Mo(111) surface, 6.3-Å-thick slab by DFT-LDA (remark: doubtful: it includes the strain energy of another functional's geometry) → specific surface energy 3.61 J m-2 [experiment: Mo (bcc, Im-3m): mean surface energy = 2.2 J/m²]
AsCdGeP(11-20) surface (No. 160), 8.1-Å-thick slab by MACE-MPA-0 (machine-learned potential) → specific surface energy 0.11 J m-2